Ni10Si3O16 (R-3m) (compare: mixture) was studied in BEEF-vdW against the same mixture relaxed again, where its reaction energy for formation from competing phases with the BEEF-vdW functional equals 24 meV atom⁻¹.

Ba3HfTa2S9 (P6_3/mmc) (compare: mixture) was studied in BEEF-vdW against the same mixture relaxed again, where its reaction energy for formation from competing phases with the BEEF-vdW functional equals 43 meV atom⁻¹.

Within BEEF-vdW against the same mixture relaxed again, YRh4B4 (P4_2/nmc) (compare: mixture) is found to have a reaction energy for formation from competing phases with the BEEF-vdW functional of 7 meV atom⁻¹.